Calculated properties

monoclinic Tb₂IrZn [No. 11]
functional: r2SCAN
calculated density: 10.76 g/cm3
formation energy with respect to competing phases: 11 meV/atom
DOS at EF: 0.68 per eV per atom

tetragonal Ti₄TaC₄ [No. 87]
functional: r2SCAN
r2SCAN superconducting gap anisotropy on the Fermi surface: 61 %
ξ_clean (r²SCAN): 232 nm
intrinsic London penetration depth calculated with r²SCAN: 64 nm
λ⟨ω²⟩ (r2SCAN): 1126 meV²
logarithmic moment ω_log of the Eliashberg spectral function at the r2SCAN level: 32.3 meV